First-principles data

V4As3 (C2/m) by r²SCAN → ρ 6.54 g/cm^3, decomposition energy ΔEd (compound minus competing phases) -4 meV/atom, cohesive energy of the solid 4.53 eV atom⁻¹, density of states at the Fermi level 0.42 per eV per atom
triclinic Ni8MnRh15O32 (P1, no. 1) by r²SCAN+U → ρ 6.97 g/cm^3, decomposition energy ΔEd (compound minus competing phases) 51 meV/atom
orthorhombic Sc2SiSe (Cmcm, no. 63) by r²SCAN+rVV10 → ρ 4.30 g/cm^3, decomposition energy ΔEd (compound minus competing phases) 0 meV/atom, cohesive energy of the solid 5.39 eV atom⁻¹, density of states at the Fermi level 0.44 per eV per atom
orthorhombic Sc3Ag4Al4 (Immm, no. 71) by r²SCAN → ρ 5.38 g/cm^3, decomposition energy ΔEd (compound minus competing phases) 108 meV/atom, cohesive energy of the solid 3.72 eV atom⁻¹, density of states at the Fermi level 0.68 per eV per atom
wurtzite cadmium sulfide (P63mc, no. 186) by r²SCAN+rVV10 → ρ 4.79 g/cm^3, decomposition energy ΔEd (compound minus competing phases) -395 meV/atom, cohesive energy of the solid 2.99 eV atom⁻¹; vs experiment: density = 4.82 g/cm³ (300 K), cohesive energy = 128 kcal/mol
monoclinic CdP4 (cadmium tetraphosphide) (P21/c, no. 14) by GGA-PBEsol → ρ 3.91 g/cm^3, decomposition energy ΔEd (compound minus competing phases) -7 meV/atom; vs experiment: density = 3.9 g/cm³ (monoclinic)
triclinic CuSn12Si16As3 (P1, no. 1) by r²SCAN → ρ 4.44 g/cm^3, decomposition energy ΔEd (compound minus competing phases) 153 meV/atom, cohesive energy of the solid 3.82 eV atom⁻¹
monoclinic Cu2Mg11O13 (C2/m, no. 12) by r²SCAN → ρ 4.13 g/cm^3, cohesive energy of the solid 5.06 eV atom⁻¹
orthorhombic Nd3Ni4Si4 (Immm, no. 71) by r²SCAN → ρ 6.86 g/cm^3, decomposition energy ΔEd (compound minus competing phases) 141 meV/atom, density of states at the Fermi level 0.58 per eV per atom
cubic Th31Hf (Pm-3m, no. 221) by r²SCAN → ρ 12.00 g/cm^3, decomposition energy ΔEd (compound minus competing phases) 20 meV/atom, cohesive energy of the solid 5.92 eV atom⁻¹, density of states at the Fermi level 1.18 per eV per atom
orthorhombic La3Si2O (Cmmm, no. 65) by r²SCAN+rVV10 → ρ 5.87 g/cm^3, decomposition energy ΔEd (compound minus competing phases) 146 meV/atom, cohesive energy of the solid 5.66 eV atom⁻¹, density of states at the Fermi level 0.58 per eV per atom
hexagonal LaPdSn (P63/mmc, no. 194) by r²SCAN → ρ 7.79 g/cm^3, decomposition energy ΔEd (compound minus competing phases) 67 meV/atom, cohesive energy of the solid 4.68 eV atom⁻¹, density of states at the Fermi level 0.83 per eV per atom
monoclinic Bi3AsSe3 (P21/m, no. 11) by r²SCAN → ρ 7.20 g/cm^3, decomposition energy ΔEd (compound minus competing phases) 50 meV/atom, cohesive energy of the solid 2.74 eV atom⁻¹
monoclinic LaCoN3 (C2/m, no. 12) by r²SCAN+rVV10 → ρ 5.15 g/cm^3, decomposition energy ΔEd (compound minus competing phases) 49 meV/atom, cohesive energy of the solid 5.35 eV atom⁻¹
aluminate sodalite Sr4Al6O12Se by r²SCAN → ρ 3.22 g/cm^3, decomposition energy ΔEd (compound minus competing phases) 1 meV/atom, cohesive energy of the solid 6.08 eV atom⁻¹
rhombohedral VMnCo4Si2 (R-3m, no. 166) by r²SCAN → ρ 7.46 g/cm^3, decomposition energy ΔEd (compound minus competing phases) 8 meV/atom, cohesive energy of the solid 5.01 eV atom⁻¹, density of states at the Fermi level 0.43 per eV per atom
Cd5TeSe4 (I-4) by r²SCAN+rVV10 → ρ 5.65 g/cm^3, decomposition energy ΔEd (compound minus competing phases) 5 meV/atom, cohesive energy of the solid 2.68 eV atom⁻¹
Li2MgCdP2 (P-4m2) by r²SCAN+rVV10 → ρ 3.23 g/cm^3, decomposition energy ΔEd (compound minus competing phases) 1 meV/atom, cohesive energy of the solid 2.97 eV atom⁻¹
chalcopyrite BeSiP2 by r²SCAN+rVV10 → ρ 2.48 g/cm^3, decomposition energy ΔEd (compound minus competing phases) -154 meV/atom, cohesive energy of the solid 4.41 eV atom⁻¹
triclinic Sc4Tc6Si8C (P1, no. 1), spin-paired calculation by r²SCAN → ρ 6.12 g/cm^3, cohesive energy of the solid 5.89 eV atom⁻¹, density of states at the Fermi level 0.261 per eV per atom
β-vanadyl sulfate by r²SCAN+U → ρ 3.29 g/cm^3, decomposition energy ΔEd (compound minus competing phases) -20 meV/atom; vs experiment: VO(SO4) (α, P4/n): density = 3.36 g/cm³ (powder, X-ray density)
orthorhombic LiCoAsO4 (lithium cobalt arsenate) (Pnma, no. 62) by r²SCAN+U → ρ 4.45 g/cm^3, decomposition energy ΔEd (compound minus competing phases) 6 meV/atom
In4As3P (Pmm2) by r²SCAN+rVV10 → ρ 5.41 g/cm^3, decomposition energy ΔEd (compound minus competing phases) 2 meV/atom, cohesive energy of the solid 3.27 eV atom⁻¹
monoclinic La28Pd11Pt (Cm, no. 8) by r²SCAN → ρ 7.08 g/cm^3, decomposition energy ΔEd (compound minus competing phases) 0 meV/atom, cohesive energy of the solid 4.58 eV atom⁻¹, density of states at the Fermi level 1.03 per eV per atom